Computed values

Formula & Space group & Case & Theory & Remark & Result \\
\hline
rhombohedral KNaBeGeCl6 & R3, rhombohedral & +2% biaxial strain in the (0001) plane & DFT (PBEsol) & doubtful & directionally averaged hole effective mass (harmonic mean) 4.430 m_e \\
rhombohedral GaAl3P3Sb & R3m, rhombohedral & - & DFT (PBEsol) & - & vt (polycrystal) 3.483 km/s; Debye temperature from elastic constants 409.8 K \\